Computed values

Compound, System, Functional, Remark, Result
amorphous InGaZnO4 quenched at 270 K/ps, "O atom (neighbours Zn at 1.87 Å (which has 4 O), Zn at 1.98 Å (5 O), In at 2.08 Å (6 O), In at 2.22 Å (6 O)), defect-free quenched configuration #3, spectral broadening 1 eV, measured ZnO peak used as the energy calibration standard", LAK with a full core hole on r2SCAN geometries, not checked against measurements; a learned potential made the glass, peak cross-section of the O K-edge absorption (1st of 2 peaks) 1.23 Mb; peak cross-section of the O K-edge absorption (2nd of 2 peaks) 0.87 Mb
amorphous Ga2O3, "O atom (neighbours Ga at 1.78 Å (which has 5 O), Ga at 1.78 Å (4 O)), defect-free, quenched sample 2, 1 eV broadening, energy scale calibrated to ZnO's measured peak", LAK with a full core hole on r2SCAN geometries, not checked against measurements; a learned potential made the glass, peak cross-section of the O K-edge absorption (1st of 3 peaks) 0.71 Mb; peak cross-section of the O K-edge absorption (2nd of 3 peaks) 1.08 Mb; peak cross-section of the O K-edge absorption (3rd of 3 peaks) 0.54 Mb
a-In–Ga–Zn–O with cation ratio In:Ga:Zn = 1:1:2, "O atom (of a hydroxyl; neighbours Zn at 1.96 Å (which has 4 O), In at 2.13 Å (5 O); H at 0.979 Å; 0.98 Å from the defect) at interstitial H (charge +1; as a hydroxyl; nearest metals Zn at 2.3 Å, In at 2.5 Å, Zn at 2.6 Å, In at 2.7 Å and Zn at 3.2 Å), broadened by 1 eV, energy scale aligned to the experimental peak of ZnO", LAK with a full core hole on r2SCAN geometries, not checked against measurements; a learned potential made the glass, peak cross-section of the O K-edge absorption (the only peak) 1.31 Mb
amorphous In-Ga-Zn oxide (In:Ga:Zn = 3:1:1), "O atom (neighbours Ga at 1.81 Å (which has 4 O), In at 2.07 Å (5 O), In at 2.14 Å (6 O)), defect-free, quenched sample 2, 1 eV broadening, energy scale calibrated to ZnO's measured peak", r2SCAN with a full core hole, not checked against measurements; a learned potential made the glass, peak cross-section of the O K-edge absorption (1st of 3 peaks) 1.12 Mb; peak cross-section of the O K-edge absorption (2nd of 3 peaks) 0.82 Mb; peak cross-section of the O K-edge absorption (3rd of 3 peaks) 0.38 Mb
amorphous In-Zn oxide (In:Zn = 1:1), "O atom (neighbours Zn at 2.00 Å (which has 4 O), Zn at 2.06 Å (4 O), In at 2.16 Å (6 O), In at 2.32 Å (5 O)), defect-free, quenched sample 2, 1 eV broadening, energy scale calibrated to ZnO's measured peak", r2SCAN with a full core hole, not checked against measurements; a learned potential made the glass, peak cross-section of the O K-edge absorption (1st of 3 peaks) 0.98 Mb; peak cross-section of the O K-edge absorption (2nd of 3 peaks) 1.06 Mb; peak cross-section of the O K-edge absorption (3rd of 3 peaks) 0.59 Mb
a-In–Ga–Zn–O with cation ratio In:Ga:Zn = 4:2:3, "O atom (neighbours Zn at 2.01 Å (which has 4 O), In at 2.12 Å (5 O), In at 2.21 Å (6 O), In at 2.33 Å (6 O)), defect-free quenched configuration #1, spectral broadening 1 eV, measured ZnO peak used as the energy calibration standard", r2SCAN with half a core hole, not checked against measurements; a learned potential made the glass, peak cross-section of the O K-edge absorption (1st of 2 peaks) 1.16 Mb; peak cross-section of the O K-edge absorption (2nd of 2 peaks) 1.08 Mb
amorphous In-Ga-Zn oxide (In:Ga:Zn = 2:1:1), "O atom (neighbours Ga at 1.96 Å (which has 5 O), In at 2.03 Å (5 O), In at 2.18 Å (5 O), In at 2.35 Å (6 O)), defect-free, quenched sample 1, 1 eV broadening, energy scale calibrated to ZnO's measured peak", LAK with a full core hole on r2SCAN geometries, not checked against measurements; a learned potential made the glass, peak cross-section of the O K-edge absorption (1st of 5 peaks) 0.71 Mb; peak cross-section of the O K-edge absorption (2nd of 5 peaks) 0.85 Mb; peak cross-section of the O K-edge absorption (3rd of 5 peaks) 0.82 Mb; peak cross-section of the O K-edge absorption (4th of 5 peaks) 0.67 Mb; peak cross-section of the O K-edge absorption (5th of 5 peaks) 0.47 Mb
a-In–Ga–Zn–O with cation ratio In:Ga:Zn = 3:1:2, "O atom (neighbours Zn at 2.01 Å (which has 4 O), In at 2.14 Å (5 O), In at 2.21 Å (6 O), In at 2.23 Å (5 O)), defect-free quenched configuration #4, spectral broadening 1 eV, measured ZnO peak used as the energy calibration standard", LAK with a full core hole on r2SCAN geometries, not checked against measurements; a learned potential made the glass, peak cross-section of the O K-edge absorption (1st of 3 peaks) 0.87 Mb; peak cross-section of the O K-edge absorption (2nd of 3 peaks) 0.70 Mb; peak cross-section of the O K-edge absorption (3rd of 3 peaks) 0.55 Mb